{"compound": "Si substituting for Al at the Σ9 (221)[1-10] symmetric tilt grain boundary in CsCl-type RuAl", "system": "1.25 solute atoms per nm²", "method": "DFT (PBEsol)", "remark": "not checked against measurements", "segregation energy at the most favorable site relative to the corresponding bulk RuAl site, negative if segregating [eV]": -0.30}